DFT results

formula, symmetry, case, method, remark, result
pristine molybdenum (110) substrate, -, "surface Mo atom (bonded to 10 Mo, and to 2 Cl of the adsorbate; 0.1 Å above the adsorbate-free surface's top heavy atom) beside the adsorbed product of the step MoCl4* → MoCl3* + Cl* (earlier: MoCl5 dissociates at its bond to Cl), surface coverage 0.89 nm⁻²", r2SCAN on r2SCAN+rVV10 geometries, the product may have lower forms, "Bader charge on Mo in the ground state 0.25 e; Mo Bader charge (core-hole state, incl. hole charge) -0.17 e"
amorphous InGaZnO_x (In/Ga/Zn molar ratio 3/2/1), -, "Zn atom (bonded to 5 O; 3.61 Å from the defect) at an O vacancy holding one H (charge -1; as H on metal; the missing O was bonded to 3 In and 1 Ga; nearest metals Ga at 2.0 Å, In at 2.3 Å, In at 2.3 Å, In at 2.8 Å and Zn at 3.5 Å)", DFT-r2SCAN, "such values missed their lab check; a learned potential made the glass; it may ionize in a larger cell; metals trap two of the electrons, and in HSE06 such forms are almost never as stable as charge +1; includes a lasting rearrangement of the glass", QCC C_Q for Zn-67 29.4 MHz; quadrupole asymmetry parameter η 0.82
"NH2/NH-terminated β-Si3N4(0001) (6.0 NH2 nm⁻², 6.0 NH nm⁻²)", -, "band of the symmetric N-H stretch of weakly hydrogen-bonded NH2 bonded to Si (4 modes per cell) at the reacting site before the step N-H* + SiMe3(NMe2) → N-SiMe2(NMe2)* + CH4, cell area 1.5 nm²", r2SCAN+rVV10, such values missed their lab check in r2SCAN+rVV10; rough for a hydrogen-bonded group, anharmonic wavenumber estimated from a Morse potential 3340 cm-1
Ga–P bond cleavage in Ga(OH)2(H2O)-PH2 (a cluster model of GaP) by HF in aqueous solution, -, "3 additional explicit waters, etchant concentration 1 mol/L, via initial coordination of the entering group to the metal", ωB97M-V/SMD//B3LYP-D4, "this method missed its lab check; the metal has fewer neighbors than in many solids, so may react far more easily than its film; the metal may hold too few waters; ωB97M-V's barriers on metals are below measured ones", in vacuo electronic energy contribution to the free energy of activation at 25 °C 97.2 kJ mol⁻¹; continuum solvation component of the Gibbs free energy barrier at 25 °C -18.0 kJ mol⁻¹; zero-point energy contribution to the Gibbs free energy of activation at 25 °C -9.9 kJ mol⁻¹; ΔH_therm contribution to ΔG‡(25 °C) -3.8 kJ mol⁻¹; entropy term (-TΔS) of the free energy barrier at 25 °C 10.2 kJ mol⁻¹
diamond cubic Si, Fd-3m, "Se on Si's site next to a vacancy of Si, net spin 1 μB at charge +1 and 2 μB at charge 0", DD-r2SCAN, "the spin is unsure; the carrier changes its orbital on the way; such barriers missed their lab check, and real ones can be far lower", "Marcus barrier height for electron trapping at the defect with charge +1 0.23 eV; non-radiative hole-capture barrier by Marcus theory, starting from charge state 0 0.10 eV"
first intermediate in the aqueous cleavage of the B-O bond of B(OH)2-OSi(OH)3 (a cluster model of borosilicate glass) by acetic acid, -, "3 further explicit waters, etchant at 1 mol/L, associative path; at this point: adduct", ωB97M-V/SMD//B3LYP-D4, -, WBI(B–O_leaving) 0.74; IAO atomic charge at the B centre 0.88 e; IAO charge q(O) of the leaving atom -0.90 e
ZrO2, P42/nmc, "Sn on Zr's site, with the pure elements as reservoirs", r2SCAN with HSE06 band edges, not checked against measurements, defect formation enthalpy with the Fermi energy at midgap 6.11 eV; ground-state defect charge for EF − EV = Eg/2 0.00 e
amorphous InGaZnO4, -, "O atom (bonded to 2 Ga and 1 Zn; 3.84 Å from the defect) at an O vacancy (charge 0; the missing O was bonded to 1 Ga and 2 Zn; nearest metals Zn at 1.6 Å, Ga at 1.7 Å, Zn at 1.8 Å, Zn at 2.7 Å and Zn at 3.3 Å)", DFT-r2SCAN, not checked against measurements; a learned potential made the glass; with the core hole its sign may differ, "O 1s BE shift (initial state only) vs. mean O BE of the defect-free film 0.22 eV; O 1s binding energy shift without final-state effects, relative to the same atom in the absence of the defect 0.02 eV"